First-principles data

N4WZn3 [I-42m] / r²SCAN / first-neighbor distance r(W–N) 1.87 Å / first-neighbor distance r(Zn–N) 2.03 Å
Sr3CrTi2O9 [C2/m] / r2SCAN+U / first-neighbor distance r(Cr–O) 1.89 Å / first-neighbor distance r(Ti–O) 1.92 Å / first-neighbor distance r(Sr–O) 2.70 Å
CaCrO6Te [P-31c] / r²SCAN / first-neighbor distance r(Cr–O) 1.92 Å / first-neighbor distance r(Te–O) 1.93 Å / first-neighbor distance r(Ca–O) 2.39 Å
Na2UBr6 [P-3m1] / r2SCAN+U / first-neighbor distance r(U–Br) 2.79 Å / first-neighbor distance r(Na–Br) 2.95 Å
AlNa3P2 [Ibam] / r²SCAN / first-neighbor distance r(Al–P) 2.41 Å / first-neighbor distance r(Na–P) 2.85 Å
copper(III) fluoride (CuF3) [R-3c] / r²SCAN / first-neighbor distance r(Cu–F) 1.88 Å
sodium yttrium pyrophosphate (NaYP2O7) [P2_1] / r²SCAN / first-neighbor distance r(P–O) 1.51 Å / first-neighbor distance r(Y–O) 2.19 Å / first-neighbor distance r(Na–O) 2.33 Å
chalcocyanite (copper sulfate) / r²SCAN / first-neighbor distance r(S–O) 1.45 Å / first-neighbor distance r(Cu–O) 1.91 Å
Mo3S4Se4W [P3m1] / r2SCAN+rVV10 / first-neighbor distance r(Mo–S) 2.42 Å / first-neighbor distance r(W–S) 2.42 Å / first-neighbor distance r(Mo–Se) 2.51 Å
Sr2CuO2(CO3) [I4/m] / r²SCAN / first-neighbor distance r(C–O) 1.28 Å / first-neighbor distance r(Cu–O) 1.95 Å / first-neighbor distance r(Sr–O) 2.50 Å
Os2P2Sr [I4/mmm] / r²SCAN / first-neighbor distance r(Os–P) 2.33 Å / first-neighbor distance r(Sr–P) 3.33 Å
FInO5Te2 [C222_1] / r²SCAN / first-neighbor distance r(Te–O) 1.86 Å / first-neighbor distance r(In–O) 2.11 Å / first-neighbor distance r(In–F) 2.14 Å
copper cadmium germanium selenide (Cu2CdGeSe4) [Pmn2_1] / r²SCAN / first-neighbor distance r(Cu–Se) 2.40 Å / first-neighbor distance r(Ge–Se) 2.40 Å / first-neighbor distance r(Cd–Se) 2.65 Å
Se3Sn [P2_1/m] / r2SCAN+rVV10 / shortest Se–Se distance 2.22 Å / first-neighbor distance r(Sn–Se) 2.80 Å
Tl3V5O14 [P31m] / r²SCAN / first-neighbor distance r(V–O) 1.60 Å / first-neighbor distance r(Tl–O) 2.86 Å
BaCr2(P2O7)2 [P-1] / r2SCAN+U / first-neighbor distance r(P–O) 1.50 Å / first-neighbor distance r(Cr–O) 1.95 Å / first-neighbor distance r(Ba–O) 2.76 Å